First-principles data

## zinc tin diarsenide (ZnSnAs2) (P3m1, no. 156), V_Zn^0 defect, simulation box of 36 atoms
PBE results
remark: doubtful
M_tot per cell: 0.249 μ_B
maximum site-projected spin moment: 0.027 μ_B